Calculated properties

crystal; space group; case; theory; V/N [Å³ per atom]
Al3Hf2Sc2; P6/mmm, no. 191; -; PET-MAD-S 1.6 (machine-learned potential); 19.8
SnSi11; C222, no. 21; (001) plane strained biaxially by -0.75%; DFT-PBEsol; 15.9